Simulation summary

Rh₂InTe (#14); r²SCAN with spin-orbit coupling; E_inv (r2SCAN, negative for inverted bands) -0.05 eV